Simulation summary

formula  symmetry  case  method  surface energy [J/m²]
Re<sub>5</sub>W<sub>3</sub>Zr<sub>4</sub>  R-3m  (11-20)-oriented surface  r²SCAN  3.03
orthorhombic GeS2  Fdd2  (111) surface  r²SCAN+rVV10  0.27